Within r2SCAN+rVV10, Ca4As2Te (Fd-3m) is found to have an As quadrupolar coupling magnitude of 28.4 MHz, an As NQR frequency ν_NQR (highest line) of 14.2 MHz and an electric field gradient Vzz at Te of 0.00 ×10²¹ V/m².

Within r²SCAN, Na3NiRh3S8 (R-3m, no. 166) is found to have an electron band mass of 0.72 mₑ.

Within r2SCAN with spin–orbit coupling, NaInTe2 (I4/mcm, no. 140) is found to have a valence-band spin-splitting energy of 0.00 meV, a valence-band spin-splitting coefficient α of 0.00 eV Å, a CB spin splitting of 0.00 meV and a CB spin-splitting coefficient α of 0.00 eV Å.

Ba2SrAlO (P4/mmm) was studied in r2SCAN+rVV10, where its ⟨ε2^inter⟩ (800–2500 nm) equals 16.

YCu3Se3 (R-3, no. 148) was studied in r²SCAN, where its electric field gradient Vzz at Y equals 0.45 ×10²¹ V/m², its Y quadrupolar asymmetry parameter ηQ equals 0.00, its electric field gradient Vzz at Cu equals -1.02 ×10²¹ V/m², its Cu quadrupolar asymmetry parameter ηQ equals 0.36, its Cu quadrupolar coupling magnitude equals 5.42 MHz and its Cu NQR frequency ν_NQR (highest line) equals 2.77 MHz.

Within r²SCAN, NbCo2Ir (Cmcm, no. 63) is found to have a number of electrons in occupied 4d states per Nb atom of 4.3, a niobium 4d band centre (filled states only, Fermi level at zero) of -3.23 eV, a number of electrons in occupied 3d states per Co atom of 7.7, a cobalt 3d band centre (filled states only, Fermi level at zero) of -2.53 eV, a number of electrons in occupied 5d states per Ir atom of 7.9 and an iridium 5d band centre (filled states only, Fermi level at zero) of -3.74 eV.

ScGaTe3 (Pnma, no. 62) was studied in r2SCAN+rVV10, where its shortest Ga–Te bond length equals 2.61 angstrom and its shortest Sc–Te bond length equals 2.89 angstrom.

CsBaAsSe4 (P21/m, no. 11) was studied in HSE, where its calculated electronic band gap equals 1.79 eV.

Within r²SCAN, TiAl28 (I-43m) is found to have an E_f of 0.03 eV per atom.

Tm2MoO6 (C2/c, no. 15) was studied in r²SCAN, where its mh* along c equals 0.75 mₑ.

FeNbN (P4/nmm, no. 129) was studied in r²SCAN, where its reflectance at 450 nm equals 49 %, its reflectance at 550 nm equals 48 %, its reflectance at 633 nm equals 49 % and its reflectance at 650 nm equals 50 %.

Nb4VO12 (P1, no. 1) was studied in r2SCAN+U, where its electron effective mass along [001] equals 2.7 mₑ, its effective mass of electrons normal to the (010) plane equals 5.8 mₑ and its electron effective mass at 2° from the a axis equals 14 mₑ.